Simulation summary

We ran r²SCAN molecular dynamics on the recoil ejection of TiF4 from the surface of initially bare TiN(100) surface with N replaced by 3 F (2.8 per nm²) (9.062 eV recoil along the outward surface normal applied to TiF4 as a unit, bridging ligands included, 1 Ti-N and 4 F-Ti surface bonds, Ti 0.20 Å beneath the topmost atom, 0.71 nm² supercell, T = 0 K, single MD trajectory) and found that its peak restoring force F_max on TiF4 is 5.68 eV/Å, its height gain of the TiF4 at peak restoring force is 0.370 Å, its ejection angle from the surface normal as the TiF4 clears the surface is 0 deg, its lateral kinetic energy of TiF4 as it clears the surface is 0.00 eV, its internal (rotational + vibrational) kinetic energy of the ejected TiF4 as it comes clear is 0.86 eV and its E_kin of the slab at the instant the ejected TiF4 clears the surface is 0.79 eV.